First-principles data

pyrochlore Lu$_2$V$_2$O$_7$, element: Lu | harmonic phonons (r²SCAN+U, with PBEsol+U's Born charges) | single-axis r.m.s. atomic displacement √⟨u²⟩ of Lu at T = 0 K (r2SCAN with Hubbard U) 0.0365 Å | single-axis r.m.s. atomic displacement √⟨u²⟩ of Lu at T = 298 K (r2SCAN with Hubbard U) 0.099 Å